rhombohedral TaBiCaSrO6 (space group R3, #146); r²SCAN; compression modulus: 87 GPa
tetragonal TiCo2Si (space group P4/mmm, #123); r²SCAN; compression modulus: 197 GPa
orthorhombic SrB12O19 (space group Pmn2_1, #31); r²SCAN; compression modulus: 165 GPa
tetragonal WGeSi (space group I4mm, #107); r²SCAN; compression modulus: 211 GPa